Computed values

[r2SCAN+rVV10] INbO2 (Ama2): density = 5.42 g cm⁻³, decomposition energy ΔEd (compound minus competing phases) = -20 meV per atom, energy of cohesion = 5.71 eV/atom
[r2SCAN meta-GGA] tetragonal perovskite NbO3Sr (I4/mcm): density = 5.79 g cm⁻³, decomposition energy ΔEd (compound minus competing phases) = 1 meV per atom, energy of cohesion = 6.44 eV/atom, D(EF) = 0.25 per eV per atom
[r2SCAN+rVV10] BBiMgO4 (Pnma): density = 6.50 g cm⁻³, decomposition energy ΔEd (compound minus competing phases) = 33 meV per atom, energy of cohesion = 5.46 eV/atom
[r2SCAN meta-GGA] InGaO3 (Ibca): density = 6.73 g cm⁻³, decomposition energy ΔEd (compound minus competing phases) = 66 meV per atom, energy of cohesion = 4.66 eV/atom